Relaxed structures from a DFT study of SiH2I adsorbed on Si-terminated CoSi2(111) precovered with 2.7 Me-amd per nm²

They can include metastable forms and reference structures, such as a clean host or a free molecule. Learned potentials proposed many of the starting structures, and made any amorphous part.

A slab (C16Co48H38IN8Si97), relaxed in rev-vdW-DF2 with the first 72 atoms held:
208
Lattice="13.1029 0 0 -6.5515 11.3475 0 0 0 27.5" pbc="T T F"
Si 4.368 0 6
Si 10.919 0 6
Si 1.092 1.891 6
Si 7.643 1.891 6
Si -2.184 3.783 6
Si 4.368 3.783 6
Si 1.092 5.674 6
Si 7.643 5.674 6
Si -2.184 7.565 6
Si 4.368 7.565 6
Si -5.46 9.456 6
Si 1.092 9.456 6
Co 2.184 0 6.772
Co 8.735 0 6.772
Co -1.092 1.891 6.772
Co 5.46 1.891 6.772
Co 2.184 3.783 6.772
Co 8.735 3.783 6.772
Co -1.092 5.674 6.772
Co 5.459 5.674 6.772
Co -4.368 7.565 6.772
Co 2.184 7.565 6.772
Co -1.092 9.456 6.772
Co 5.459 9.456 6.772
Si 0 0 7.544
Si 6.551 0 7.544
Si 3.276 1.891 7.544
Si 9.827 1.891 7.544
Si 0 3.783 7.544
Si 6.551 3.783 7.544
Si -3.276 5.674 7.544
Si 3.276 5.674 7.544
Si 0 7.565 7.544
Si 6.551 7.565 7.544
Si -3.276 9.456 7.544
Si 3.276 9.456 7.544
Si 2.184 0 9.088
Si 8.735 0 9.088
Si -1.092 1.891 9.088
Si 5.46 1.891 9.088
Si 2.184 3.783 9.088
Si 8.735 3.783 9.088
Si -1.092 5.674 9.088
Si 5.459 5.674 9.088
Si -4.368 7.565 9.088
Si 2.184 7.565 9.088
Si -1.092 9.456 9.088
Si 5.459 9.456 9.088
Co 0 0 9.861
Co 6.551 0 9.861
Co 3.276 1.891 9.861
Co 9.827 1.891 9.861
Co 0 3.783 9.861
Co 6.551 3.783 9.861
Co -3.276 5.674 9.861
Co 3.276 5.674 9.861
Co 0 7.565 9.861
Co 6.551 7.565 9.861
Co -3.276 9.456 9.861
Co 3.276 9.456 9.861
Si 4.368 0 10.633
Si 10.919 0 10.633
Si 1.092 1.891 10.633
Si 7.643 1.891 10.633
Si -2.184 3.783 10.633
Si 4.368 3.783 10.633
Si 1.092 5.674 10.633
Si 7.643 5.674 10.633
Si -2.184 7.565 10.633
Si 4.368 7.565 10.633
Si -5.46 9.456 10.633
Si 1.092 9.456 10.633
Si 6.568 0.039 12.16
Si 3.275 1.922 12.17
Si 9.834 1.881 12.179
Si -0.026 3.804 12.183
Si 6.55 3.798 12.194
Si 3.279 5.675 12.181
Si 9.814 5.673 12.168
Si -0.015 7.533 12.168
Si 6.578 7.536 12.181
Si -3.306 9.444 12.161
Si 3.29 9.453 12.164
Si -6.52 11.345 12.18
Co 4.359 0.019 12.88
Co 1.101 1.941 12.931
Co 4.388 7.574 12.936
Co 1.096 9.457 12.895
Co 4.398 11.325 12.931
Co 7.663 1.917 12.985
Co 4.357 3.78 12.987
Co 10.881 3.791 12.95
Co 1.098 5.655 12.992
Co 7.678 5.668 13.024
Co -2.227 7.551 12.969
Co 7.633 9.424 12.997
Si -1.092 9.47 13.503
Si 2.184 0.011 13.628
Si 2.188 7.572 13.637
Si -1.088 1.894 13.663
Si 5.472 1.887 13.695
Si -1.1 5.679 13.708
Si 5.458 5.675 13.691
Si 2.197 11.341 13.653
Si 2.196 3.798 13.812
Si 8.726 3.776 13.822
Si 8.72 7.559 13.832
Si 5.466 9.444 13.752
Si 4.348 0.007 15.165
Si 1.115 1.942 15.215
Si 10.879 3.779 15.23
Si 4.353 7.585 15.234
Si 1.074 9.469 15.189
Si 4.403 11.301 15.208
Si 7.659 1.908 15.316
Si 4.343 3.739 15.318
Si 7.659 5.63 15.344
Si 1.133 5.657 15.321
Si -2.236 7.573 15.282
Si 7.646 9.431 15.308
Co -1.153 9.466 15.714
Co 2.157 0.02 15.889
Co 2.174 7.595 15.903
Co 2.207 11.341 15.934
Co 5.494 1.808 15.998
Co -1.085 1.905 15.96
Co 5.432 5.648 15.968
Co -1.071 5.717 16.019
Co 5.468 9.465 16.242
Co 2.182 3.748 16.32
Co 8.763 3.771 16.376
Co 8.712 7.56 16.354
Si 0.03 0.075 16.573
Si 3.342 1.773 16.606
Si 9.898 1.761 16.593
Si -0.1 3.801 16.576
Si -3.167 5.68 16.619
Si 6.432 7.491 16.612
Si -3.237 9.541 16.649
Si 3.212 9.451 16.631
Si 6.492 3.754 16.736
Si 3.268 5.736 16.721
Si -0.014 7.724 16.665
Si 0.008 11.13 16.716
H 1.125 1.761 18.346
N 1.916 3.712 18.347
N 8.87 3.553 18.395
H -2.137 3.723 18.398
H 7.529 5.847 18.445
N 8.679 7.589 18.385
H 4.212 0.099 18.513
N 2.951 5.762 18.528
N -0.077 8.14 18.492
N -3.234 9.559 18.478
Si 5.852 9.601 18.473
N 0.267 10.51 18.502
H 4.506 3.641 18.616
N 6.574 3.582 18.557
H 3.932 7.582 18.617
H 7.584 1.084 18.66
H -0.284 6.07 18.679
H 7.172 10.159 18.948
C 1.339 2.567 19.057
C 7.78 3.464 19.147
C 10.149 3.551 19.109
C 2.314 4.728 19.105
C 8.042 6.515 19.14
C -3.877 8.556 19.108
C 0.071 9.329 19.116
C -2.868 10.772 19.2
C 7.204 0.307 19.335
C 5.339 3.557 19.322
C 3.448 6.883 19.308
C -0.342 6.958 19.325
H 5.736 8.396 19.37
H 10.345 2.588 19.611
H 0.388 2.818 19.561
H -3.765 11.299 19.57
H 8.789 5.931 19.707
H -1.363 6.98 19.748
H 2.039 2.172 19.816
H 7.286 6.901 19.847
H 2.638 7.438 19.811
H 6.344 0.721 19.892
H 5.205 2.608 19.872
H 10.189 4.358 19.866
H 8.018 0.052 20.028
H 5.284 4.399 20.035
H -2.198 10.564 20.047
H 4.198 6.574 20.057
H 0.386 6.857 20.143
I 4.407 11.07 20.078
C 7.88 3.272 20.638
C 2.113 4.698 20.598
C -3.992 8.55 20.61
C 0.069 9.309 20.631
H 1.076 4.434 20.849
H 8.609 2.486 20.878
H 8.061 8.714 20.905
H -3.685 7.577 21.023
H -0.689 8.618 21.017
H 1.051 8.974 21.011
H 6.917 3.003 21.082
H 2.755 3.926 21.053
H 8.23 4.196 21.126
H 2.355 5.657 21.066
H -3.386 9.331 21.076
H -0.125 10.296 21.057

A slab (C16Co48H38IN8Si97), relaxed in rev-vdW-DF2 with the first 72 atoms held:
208
Lattice="13.1029 0 0 -6.5515 11.3475 0 0 0 27.5" pbc="T T F"
Si 4.368 0 6
Si 10.919 0 6
Si 1.092 1.891 6
Si 7.643 1.891 6
Si -2.184 3.783 6
Si 4.368 3.783 6
Si 1.092 5.674 6
Si 7.643 5.674 6
Si -2.184 7.565 6
Si 4.368 7.565 6
Si -5.46 9.456 6
Si 1.092 9.456 6
Co 2.184 0 6.772
Co 8.735 0 6.772
Co -1.092 1.891 6.772
Co 5.46 1.891 6.772
Co 2.184 3.783 6.772
Co 8.735 3.783 6.772
Co -1.092 5.674 6.772
Co 5.459 5.674 6.772
Co -4.368 7.565 6.772
Co 2.184 7.565 6.772
Co -1.092 9.456 6.772
Co 5.459 9.456 6.772
Si 0 0 7.544
Si 6.551 0 7.544
Si 3.276 1.891 7.544
Si 9.827 1.891 7.544
Si 0 3.783 7.544
Si 6.551 3.783 7.544
Si -3.276 5.674 7.544
Si 3.276 5.674 7.544
Si 0 7.565 7.544
Si 6.551 7.565 7.544
Si -3.276 9.456 7.544
Si 3.276 9.456 7.544
Si 2.184 0 9.088
Si 8.735 0 9.088
Si -1.092 1.891 9.088
Si 5.46 1.891 9.088
Si 2.184 3.783 9.088
Si 8.735 3.783 9.088
Si -1.092 5.674 9.088
Si 5.459 5.674 9.088
Si -4.368 7.565 9.088
Si 2.184 7.565 9.088
Si -1.092 9.456 9.088
Si 5.459 9.456 9.088
Co 0 0 9.861
Co 6.551 0 9.861
Co 3.276 1.891 9.861
Co 9.827 1.891 9.861
Co 0 3.783 9.861
Co 6.551 3.783 9.861
Co -3.276 5.674 9.861
Co 3.276 5.674 9.861
Co 0 7.565 9.861
Co 6.551 7.565 9.861
Co -3.276 9.456 9.861
Co 3.276 9.456 9.861
Si 4.368 0 10.633
Si 10.919 0 10.633
Si 1.092 1.891 10.633
Si 7.643 1.891 10.633
Si -2.184 3.783 10.633
Si 4.368 3.783 10.633
Si 1.092 5.674 10.633
Si 7.643 5.674 10.633
Si -2.184 7.565 10.633
Si 4.368 7.565 10.633
Si -5.46 9.456 10.633
Si 1.092 9.456 10.633
Si 0.005 0.007 12.175
Si 6.562 0.026 12.178
Si 3.295 1.89 12.173
Si 9.827 1.879 12.176
Si -0.037 3.784 12.173
Si 6.544 3.784 12.173
Si -3.264 5.694 12.182
Si 3.28 5.687 12.168
Si 6.564 7.534 12.179
Si -0.002 7.566 12.175
Si -3.276 9.459 12.176
Si 3.264 9.457 12.174
Co 1.101 1.92 12.925
Co 4.356 3.802 12.943
Co 1.085 5.656 12.915
Co 7.625 9.443 12.923
Co 7.65 1.922 12.981
Co 10.872 3.787 12.977
Co 7.669 5.639 12.966
Co -2.169 7.593 12.963
Co 4.387 7.578 12.957
Co 1.064 9.464 12.956
Co -2.164 11.331 12.971
Co 4.38 11.333 12.951
Si 2.18 0.006 13.622
Si 2.183 7.56 13.617
Si 8.739 0.003 13.661
Si -1.089 1.893 13.656
Si 5.449 1.908 13.668
Si 2.188 3.795 13.725
Si -1.094 5.67 13.693
Si 5.467 5.681 13.707
Si 8.732 7.561 13.7
Si 8.725 3.768 13.827
Si -1.085 9.464 13.802
Si 5.461 9.461 13.756
Si 1.14 1.927 15.21
Si 4.329 3.823 15.234
Si 1.073 5.633 15.189
Si -2.161 7.583 15.248
Si 7.621 9.435 15.198
Si 7.677 1.9 15.313
Si 10.84 3.745 15.286
Si 7.682 5.603 15.264
Si 4.393 7.586 15.259
Si 1.044 9.483 15.284
Si -2.117 11.316 15.303
Si 4.394 11.324 15.27
Co -1.058 1.893 15.93
Co 5.456 1.91 15.932
Co 2.155 7.575 15.862
Co -4.332 11.317 15.875
Co 2.202 11.333 15.925
Co -1.099 5.624 16.008
Co 5.517 5.701 16.041
Co 8.725 7.541 16.02
Co 2.186 3.828 16.097
Co 5.502 9.485 16.156
Co -1.085 9.428 16.348
Co 8.724 3.762 16.406
Si 0.083 0.092 16.55
Si 0.058 7.46 16.548
Si 3.262 1.891 16.635
Si -3.217 5.737 16.619
Si 3.26 5.789 16.649
Si -3.365 9.45 16.56
Si 6.59 0.05 16.73
Si 9.885 1.812 16.727
Si -0.046 3.734 16.678
Si 6.448 3.763 16.66
Si 6.58 7.548 16.669
Si 3.27 9.436 16.651
N 1.327 3.784 18.056
N 5.848 8.831 18.143
Si 4.872 5.185 18.221
H -5.281 9.562 18.245
H 1.146 5.876 18.297
N 2.613 1.85 18.396
N 8.891 3.913 18.414
H -2.049 7.44 18.378
N 3.529 8.944 18.434
N -1.182 9.357 18.38
N 6.444 0.037 18.54
H 11.062 0.118 18.545
N 10.068 1.94 18.532
H 7.779 5.696 18.46
H 7.372 1.892 18.605
H 3.834 0.202 18.704
H 4.476 3.843 18.749
H 1.467 9.097 18.67
C 1.706 2.685 18.838
C 1.16 4.982 18.932
C 4.726 8.689 18.936
C 7.025 9.258 18.935
C 9.546 3.019 19.148
C -1.79 8.231 19.091
C -0.717 10.346 19.139
C 8.254 5.003 19.164
C 3.098 0.779 19.271
C 10.725 0.871 19.27
C 6.946 1.171 19.311
C 2.337 8.803 19.27
H 5.363 6.004 19.365
H 0.208 4.951 19.484
H 2.284 0.098 19.564
H 2.003 5.05 19.638
H 2.195 7.76 19.595
H 7.424 8.448 19.566
H -2.721 8.526 19.611
H 6.765 10.123 19.569
H 8.992 5.587 19.744
H 11.613 1.229 19.815
H -1.099 7.799 19.838
H 6.149 1.689 19.874
H 7.484 4.622 19.859
H 10.035 0.385 19.982
H 7.735 0.858 20.016
H 3.564 1.228 20.167
C 1.121 2.501 20.203
H 2.399 9.453 20.158
H 0.191 3.067 20.323
H 0.918 1.436 20.386
C 4.848 8.35 20.397
C 9.667 3.184 20.638
H 5.801 7.872 20.634
C -0.855 10.325 20.638
H 4.051 7.664 20.709
H 10.166 4.136 20.879
H -1.85 9.97 20.938
H 1.853 2.829 20.968
H 4.758 9.265 21.009
H 10.236 2.373 21.101
H 8.671 3.221 21.108
H -0.123 9.63 21.084
H -0.703 11.315 21.079
I 4.699 3.452 21.725

A slab (C16Co48H38IN8Si97), relaxed in rev-vdW-DF2 with the first 72 atoms held:
208
Lattice="13.1029 0 0 -6.5515 11.3475 0 0 0 27.5" pbc="T T F"
Si 4.368 0 6
Si 10.919 0 6
Si 1.092 1.891 6
Si 7.643 1.891 6
Si -2.184 3.783 6
Si 4.368 3.783 6
Si 1.092 5.674 6
Si 7.643 5.674 6
Si -2.184 7.565 6
Si 4.368 7.565 6
Si -5.46 9.456 6
Si 1.092 9.456 6
Co 2.184 0 6.772
Co 8.735 0 6.772
Co -1.092 1.891 6.772
Co 5.46 1.891 6.772
Co 2.184 3.783 6.772
Co 8.735 3.783 6.772
Co -1.092 5.674 6.772
Co 5.459 5.674 6.772
Co -4.368 7.565 6.772
Co 2.184 7.565 6.772
Co -1.092 9.456 6.772
Co 5.459 9.456 6.772
Si 0 0 7.544
Si 6.551 0 7.544
Si 3.276 1.891 7.544
Si 9.827 1.891 7.544
Si 0 3.783 7.544
Si 6.551 3.783 7.544
Si -3.276 5.674 7.544
Si 3.276 5.674 7.544
Si 0 7.565 7.544
Si 6.551 7.565 7.544
Si -3.276 9.456 7.544
Si 3.276 9.456 7.544
Si 2.184 0 9.088
Si 8.735 0 9.088
Si -1.092 1.891 9.088
Si 5.46 1.891 9.088
Si 2.184 3.783 9.088
Si 8.735 3.783 9.088
Si -1.092 5.674 9.088
Si 5.459 5.674 9.088
Si -4.368 7.565 9.088
Si 2.184 7.565 9.088
Si -1.092 9.456 9.088
Si 5.459 9.456 9.088
Co 0 0 9.861
Co 6.551 0 9.861
Co 3.276 1.891 9.861
Co 9.827 1.891 9.861
Co 0 3.783 9.861
Co 6.551 3.783 9.861
Co -3.276 5.674 9.861
Co 3.276 5.674 9.861
Co 0 7.565 9.861
Co 6.551 7.565 9.861
Co -3.276 9.456 9.861
Co 3.276 9.456 9.861
Si 4.368 0 10.633
Si 10.919 0 10.633
Si 1.092 1.891 10.633
Si 7.643 1.891 10.633
Si -2.184 3.783 10.633
Si 4.368 3.783 10.633
Si 1.092 5.674 10.633
Si 7.643 5.674 10.633
Si -2.184 7.565 10.633
Si 4.368 7.565 10.633
Si -5.46 9.456 10.633
Si 1.092 9.456 10.633
Si 0.017 0.003 12.175
Si 3.262 1.881 12.164
Si 9.851 1.922 12.166
Si 0.022 3.807 12.192
Si 6.548 3.802 12.157
Si -3.265 5.674 12.185
Si 3.236 5.688 12.177
Si -0.004 7.559 12.166
Si 6.545 7.577 12.189
Si -3.266 9.437 12.191
Si 3.27 9.43 12.164
Si -0.017 11.315 12.165
Co 7.652 1.897 12.898
Co 4.346 3.803 12.908
Co 7.641 5.678 12.928
Co 4.375 11.337 12.897
Co 1.103 1.88 12.985
Co -2.156 3.811 13.001
Co 1.077 5.732 13.041
Co -2.16 7.544 12.963
Co 4.353 7.543 12.962
Co 1.093 9.419 12.954
Co -5.447 9.476 12.963
Co -2.215 11.33 12.989
Si 5.464 1.909 13.517
Si 8.74 0.003 13.572
Si 12.008 1.883 13.638
Si 2.174 3.794 13.666
Si 8.738 3.781 13.678
Si 5.462 5.661 13.71
Si -4.364 7.56 13.698
Si 5.45 9.448 13.672
Si -1.084 9.454 13.722
Si -1.082 5.679 13.842
Si 2.211 7.591 13.823
Si -4.384 11.344 13.82
Si 7.604 1.933 15.22
Si 4.322 3.82 15.214
Si 7.62 5.646 15.227
Si 4.308 11.335 15.179
Si 1.108 1.871 15.321
Si -2.155 3.827 15.339
Si -2.148 7.547 15.255
Si 4.385 7.499 15.263
Si 1.138 9.448 15.261
Si 7.624 9.446 15.27
Si -2.254 11.339 15.318
Si 1.086 5.769 15.37
Co 5.365 1.915 15.724
Co 8.648 0.029 15.81
Co 11.99 1.866 15.894
Co 2.141 3.841 15.933
Co 8.754 3.761 15.967
Co 5.481 5.596 16.044
Co -4.354 7.563 15.997
Co 5.414 9.404 15.957
Co -1.049 9.512 16.036
Co -1.088 5.749 16.347
Co -4.412 11.3 16.31
Co 2.333 7.701 16.368
Si 3.266 1.947 16.643
Si 9.699 5.646 16.638
Si 6.557 7.521 16.642
Si -3.2 9.373 16.595
Si 6.395 11.326 16.574
Si 6.533 0.21 16.705
Si 9.796 1.781 16.687
Si 6.548 3.602 16.73
Si -0.021 3.745 16.694
Si 3.315 5.622 16.715
Si 0.063 7.713 16.702
Si 3.301 9.808 16.872
N -4.331 11.156 18.338
N -1.358 5.719 18.367
H -2.242 7.627 18.392
H 7.655 9.374 18.369
N 6.548 0.703 18.527
N 9.861 1.471 18.539
N 3.302 1.843 18.463
N 6.681 3.1 18.54
N -0.267 3.693 18.503
H 4.183 3.732 18.538
H 0.656 1.839 18.559
Si 1.952 7.263 18.566
N 3.733 10.471 18.591
H 9.634 3.543 18.651
H 7.165 5.13 18.698
H 0.103 9.973 18.732
H 4.66 8.602 18.769
H 1.017 6.155 18.905
C 2.776 0.762 19.075
C 6.558 1.903 19.149
C -0.867 4.736 19.112
C -1.881 6.874 19.102
C -4.926 10.037 19.07
C 10.087 0.314 19.187
C 3.594 3.073 19.187
C 0.193 2.542 19.261
C 9.759 2.694 19.34
H 2.678 3.624 19.446
C 6.83 4.317 19.361
C 4.383 9.444 19.417
C -0.045 10.849 19.376
H 1.578 8.393 19.491
H -4.17 9.431 19.601
H -0.64 2.003 19.745
H -2.733 6.597 19.748
H -1.096 7.339 19.726
H 5.878 4.641 19.811
H -5.665 10.39 19.811
H 10.658 2.853 19.95
H 5.313 9.825 19.867
H -1.025 10.722 19.87
H 8.891 2.677 20.01
H 0.929 2.821 20.03
H 4.168 2.908 20.106
H 0.747 10.852 20.14
H 7.586 4.198 20.152
H 3.732 9.058 20.21
C 2.782 0.654 20.579
C -0.898 4.815 20.615
I 3.561 6.268 20.587
C 10.211 0.347 20.696
C 6.448 1.877 20.66
H -0.153 5.559 20.949
H -3.291 11.062 20.895
H 11.27 0.421 21
H 1.753 0.626 20.971
H 5.663 1.176 20.972
H -1.879 5.141 20.983
H 9.687 1.199 21.137
H 3.297 1.492 21.056
H 7.381 1.519 21.126
H 6.216 2.86 21.077
H -0.647 3.861 21.089
H 3.264 10.773 21.14

A slab (C16Co48H38IN8Si97), relaxed in rev-vdW-DF2 with the first 72 atoms held:
208
Lattice="13.1029 0 0 -6.5515 11.3475 0 0 0 27.5" pbc="T T F"
Si 4.368 0 6
Si 10.919 0 6
Si 1.092 1.891 6
Si 7.643 1.891 6
Si -2.184 3.783 6
Si 4.368 3.783 6
Si 1.092 5.674 6
Si 7.643 5.674 6
Si -2.184 7.565 6
Si 4.368 7.565 6
Si -5.46 9.456 6
Si 1.092 9.456 6
Co 2.184 0 6.772
Co 8.735 0 6.772
Co -1.092 1.891 6.772
Co 5.46 1.891 6.772
Co 2.184 3.783 6.772
Co 8.735 3.783 6.772
Co -1.092 5.674 6.772
Co 5.459 5.674 6.772
Co -4.368 7.565 6.772
Co 2.184 7.565 6.772
Co -1.092 9.456 6.772
Co 5.459 9.456 6.772
Si 0 0 7.544
Si 6.551 0 7.544
Si 3.276 1.891 7.544
Si 9.827 1.891 7.544
Si 0 3.783 7.544
Si 6.551 3.783 7.544
Si -3.276 5.674 7.544
Si 3.276 5.674 7.544
Si 0 7.565 7.544
Si 6.551 7.565 7.544
Si -3.276 9.456 7.544
Si 3.276 9.456 7.544
Si 2.184 0 9.088
Si 8.735 0 9.088
Si -1.092 1.891 9.088
Si 5.46 1.891 9.088
Si 2.184 3.783 9.088
Si 8.735 3.783 9.088
Si -1.092 5.674 9.088
Si 5.459 5.674 9.088
Si -4.368 7.565 9.088
Si 2.184 7.565 9.088
Si -1.092 9.456 9.088
Si 5.459 9.456 9.088
Co 0 0 9.861
Co 6.551 0 9.861
Co 3.276 1.891 9.861
Co 9.827 1.891 9.861
Co 0 3.783 9.861
Co 6.551 3.783 9.861
Co -3.276 5.674 9.861
Co 3.276 5.674 9.861
Co 0 7.565 9.861
Co 6.551 7.565 9.861
Co -3.276 9.456 9.861
Co 3.276 9.456 9.861
Si 4.368 0 10.633
Si 10.919 0 10.633
Si 1.092 1.891 10.633
Si 7.643 1.891 10.633
Si -2.184 3.783 10.633
Si 4.368 3.783 10.633
Si 1.092 5.674 10.633
Si 7.643 5.674 10.633
Si -2.184 7.565 10.633
Si 4.368 7.565 10.633
Si -5.46 9.456 10.633
Si 1.092 9.456 10.633
Si 6.545 0.003 12.18
Si 3.269 1.873 12.167
Si 9.839 1.886 12.182
Si 6.565 3.749 12.173
Si 0.029 3.786 12.178
Si 3.259 5.681 12.174
Si 9.827 5.668 12.166
Si 0.016 7.591 12.178
Si 6.549 7.597 12.181
Si -3.286 9.46 12.178
Si 3.27 9.464 12.162
Si 6.534 11.344 12.182
Co -2.161 3.799 12.933
Co 4.355 3.762 12.897
Co 7.641 5.673 12.919
Co -2.188 7.554 12.91
Co 4.346 7.585 12.931
Co 4.344 -0.001 12.968
Co 1.102 1.864 12.963
Co 7.672 1.863 12.995
Co 1.087 5.706 12.974
Co -5.449 9.494 12.982
Co 1.127 9.483 12.989
Co 4.344 11.321 12.972
Si -1.092 1.89 13.648
Si 5.452 5.668 13.591
Si -1.09 9.453 13.622
Si 5.463 1.893 13.671
Si 2.175 3.779 13.668
Si 8.75 3.789 13.667
Si -1.09 5.686 13.726
Si 8.725 7.559 13.686
Si 2.195 0.011 13.825
Si 8.745 0.008 13.831
Si 2.185 7.582 13.765
Si 5.465 9.433 13.751
Si -2.134 3.801 15.215
Si 4.328 3.765 15.193
Si 7.584 5.657 15.219
Si 4.348 7.539 15.226
Si -2.228 7.55 15.178
Si 4.348 0.088 15.294
Si 1.146 1.862 15.293
Si 7.688 1.862 15.334
Si 1.069 5.712 15.271
Si -5.43 9.481 15.28
Si 1.134 9.518 15.302
Si 4.359 11.287 15.262
Co 5.377 5.65 15.837
Co 12.044 1.828 15.908
Co 5.506 1.957 15.949
Co 2.133 3.809 15.947
Co 8.774 3.782 15.949
Co -1.119 9.497 15.867
Co 8.704 7.544 16.005
Co -1.11 5.731 16.096
Co 5.535 9.331 16.108
Co 2.188 7.6 16.224
Co 2.24 0.066 16.387
Co 2.251 11.33 16.359
Si -0.057 7.678 16.506
Si -3.238 9.38 16.534
Si 9.92 1.999 16.608
Si -0.043 3.782 16.641
Si 3.282 5.625 16.627
Si 9.75 5.653 16.642
Si 6.475 11.309 16.616
Si 6.52 0.008 16.699
Si 6.558 3.92 16.714
Si 3.415 9.378 16.694
Si 3.357 2.041 16.755
Si 6.556 7.297 16.868
N -1.986 5.713 18.048
H -2.19 7.803 18.247
N 2.165 0.092 18.399
H 10.979 0.108 18.427
N -0.708 3.776 18.405
Si 1.625 7.323 18.424
H -5.182 9.519 18.373
N 2.338 11.224 18.385
H 7.072 2.22 18.526
N 6.865 4.29 18.527
H -2.018 10.909 18.548
N 0.045 11.111 18.509
N 3.226 2.114 18.575
H 4.25 3.928 18.648
H 0.51 2.131 18.733
N 6.631 6.668 18.676
C -1.619 4.622 18.829
H 0.851 6.076 18.76
C -2.154 6.922 18.899
H 6.088 8.637 19.077
C -4.945 10.299 19.102
C 1.243 11.084 19.122
C 3.596 11.308 19.128
C 2.599 1.087 19.166
C 7.199 3.047 19.237
C 6.831 5.45 19.213
H 0.899 8.428 19.15
C -0.228 2.718 19.291
C 3.668 3.284 19.32
C -1.181 10.893 19.256
H -3.097 6.896 19.471
H -1.035 2.036 19.596
H 8.247 3.04 19.579
H -1.296 7.028 19.582
C 6.52 7.787 19.621
H -5.877 10.552 19.641
H 2.823 3.885 19.694
H 3.797 10.388 19.706
H 10.138 0.816 19.831
H -4.227 9.874 19.831
H -1.182 9.907 19.753
H 5.206 0.337 20.008
H 7.507 8.071 20.019
H 6.526 2.856 20.088
H 4.314 3.006 20.17
H 0.242 3.159 20.186
C -2.232 4.442 20.189
H 9.931 4.996 20.271
H 10.669 3.377 20.376
H 5.842 7.558 20.449
I 3.161 6.963 20.587
C 1.336 10.927 20.616
C 2.412 1.059 20.661
C 7.041 5.396 20.712
H 1.38 0.782 20.921
H 1.977 10.069 20.87
H 7.473 4.45 21.042
H -1.553 4.793 20.985
H 7.702 6.207 21.045
H 3.067 0.302 21.124
H 8.34 0.475 21.071
H 2.635 2.028 21.117
H 0.358 10.767 21.078
H 6.075 5.532 21.228
